Computed values

| formula | symmetry | case | theory | remark | result |
|---|---|---|---|---|---|
| C<sub>5</sub>H<sub>9</sub>NO<sub>3</sub>S | P1 | at 1.5 GPa | PET-OMat-S+D3(BJ) (machine-learned potential) | - | softest optical mode frequency at q = 0 (negative if unstable) 107.7 1/cm |
| TiW<sub>3</sub>C<sub>2</sub>Ge<sub>2</sub> | P3m1 | - | GGA-PBEsol | - | softest optical mode frequency at q = 0 (negative if unstable) 70.44 1/cm |
| GaPt<sub>9</sub>Sc<sub>2</sub> | P4/mmm | - | GGA-PBEsol | - | softest optical mode frequency at q = 0 (negative if unstable) 60.85 1/cm |
| HgLi<sub>8</sub> | I4/mmm | - | PET-OMat-S (machine-learned potential) | - | softest optical mode frequency at q = 0 (negative if unstable) 106.6 1/cm |
| SnAl<sub>2</sub>PbO<sub>6</sub> | P4/mmm | - | SevenNet-l3i5 (machine-learned potential) | - | softest optical mode frequency at q = 0 (negative if unstable) -204.4 1/cm |
| Bi<sub>2</sub>MgCaRb<sub>2</sub> | P-4m2 | - | PET-OMat-S+D3(BJ) (machine-learned potential) | - | softest optical mode frequency at q = 0 (negative if unstable) 50.52 1/cm |
| ScSeS | P-1 | - | SevenNet-l3i5 (machine-learned potential) | - | softest optical mode frequency at q = 0 (negative if unstable) 56.86 1/cm |
| Ag<sub>6</sub>Au<sub>2</sub>V | C2/m | - | MACE-MPA-0 (machine-learned potential) | not the ground state | softest optical mode frequency at q = 0 (negative if unstable) 61.55 1/cm |
| Ga<sub>6</sub>P<sub>2</sub>AsSb<sub>3</sub> | P3m1 | - | PET-MAD-S 1.6 (machine-learned potential) | - | softest optical mode frequency at q = 0 (negative if unstable) 34.42 1/cm |
| AgZr<sub>4</sub> | C2/m | - | PET-OMAD-S (machine-learned potential) | - | softest optical mode frequency at q = 0 (negative if unstable) 88.77 1/cm |
| C<sub>28</sub>H<sub>30</sub>O<sub>2</sub>S<sub>2</sub> | P-1 | - | HSE06+D3(BJ) | doubtful: the cell isn't fully relaxed | softest optical mode frequency at q = 0 (negative if unstable) 27.24 1/cm |
| NbKS<sub>3</sub> | Amm2 | - | GGA-PBEsol | - | softest optical mode frequency at q = 0 (negative if unstable) 79.52 1/cm |
| InAlPSb | P21/m | - | HSE | - | softest optical mode frequency at q = 0 (negative if unstable) 27.15 1/cm |
| ordered Mg<sub>0.5</sub>Zn<sub>0.5</sub>S | R3m | - | GGA-PBEsol | - | softest optical mode frequency at q = 0 (negative if unstable) 54.08 1/cm; direction-averaged optical dielectric constant 5.064; polarization-averaged long-wavelength refractive index 2.250; refractive index difference n<sub>e</sub> − n<sub>o</sub> -0.045 |
| GaIn<sub>2</sub>Zr | I4/mmm | - | PET-OMat-S (machine-learned potential) | - | softest optical mode frequency at q = 0 (negative if unstable) 79.21 1/cm |
| Ni<sub>5</sub>CoSi<sub>6</sub> | Pmm2 | - | PET-OMat-S (machine-learned potential) | - | softest optical mode frequency at q = 0 (negative if unstable) 96.17 1/cm |
| BiCaSbB<sub>2</sub>O<sub>7</sub> | R3 | - | MACE-MPA-0 (machine-learned potential) | - | softest optical mode frequency at q = 0 (negative if unstable) 55.42 1/cm |
| ZnRhSr<sub>2</sub> | R3m | - | SevenNet-l3i5 (machine-learned potential) | - | softest optical mode frequency at q = 0 (negative if unstable) 76.77 1/cm |
| TiNiO<sub>3</sub> | R3 | - | SevenNet-0 (machine-learned potential) | - | softest optical mode frequency at q = 0 (negative if unstable) 98.51 1/cm |
| Ga<sub>2</sub>Pd<sub>9</sub>Hf | P4/mmm | - | PET-MAD-S 1.6 (machine-learned potential) | - | softest optical mode frequency at q = 0 (negative if unstable) 59.83 1/cm |
| Nb2FeIr | P4/mmm | - | GGA-PBEsol | - | softest optical mode frequency at q = 0 (negative if unstable) 115.4 1/cm |
| InRh<sub>6</sub>Ir | P4/mmm | - | HSE | - | softest optical mode frequency at q = 0 (negative if unstable) 109.9 1/cm |
| La4Pb3 | R-3 | - | PET-MAD-S 1.6 (machine-learned potential) | - | softest optical mode frequency at q = 0 (negative if unstable) 33.00 1/cm |
| LaNaTl<sub>2</sub>F<sub>6</sub> | I4/m | - | PET-MAD-S 1.6 (machine-learned potential) | - | softest optical mode frequency at q = 0 (negative if unstable) -49.66 1/cm |
| Pd<sub>5</sub>ScSb | P4/mmm | - | PET-MAD-S 1.6 (machine-learned potential) | - | softest optical mode frequency at q = 0 (negative if unstable) 91.20 1/cm |
| C14H14B2N2O12Pt | P-1 | at 3 GPa | r²SCAN+D3(BJ) | - | softest optical mode frequency at q = 0 (negative if unstable) 43.84 1/cm |
| Li3GaN2 | Ia-3 | -1% biaxial strain in the (110) plane | GGA-PBEsol | - | softest optical mode frequency at q = 0 (negative if unstable) 147.9 1/cm; direction-averaged optical dielectric constant 5.130; polarization-averaged long-wavelength refractive index 2.265 |
| Rb2SnH5F | I4mm | - | AM05 | - | softest optical mode frequency at q = 0 (negative if unstable) 56.46 1/cm |
| ordered CdS<sub>0.4</sub>Se<sub>0.2</sub>Te<sub>0.4</sub> | R-3m | - | PET-MAD-S 1.6 (machine-learned potential) | - | softest optical mode frequency at q = 0 (negative if unstable) 36.41 1/cm |
| TiTe<sub>2</sub> | - | 2D sheet | LDA | - | softest optical mode frequency at q = 0 (negative if unstable) 97.13 1/cm |
| Ni<sub>2</sub>Co<sub>3</sub>Ti | Amm2 | - | PET-OMat-S (machine-learned potential) | - | softest optical mode frequency at q = 0 (negative if unstable) 104.9 1/cm |
| SnNiCu<sub>2</sub> | P4/mmm | - | MACE-MPA-0 (machine-learned potential) | - | softest optical mode frequency at q = 0 (negative if unstable) 100.3 1/cm |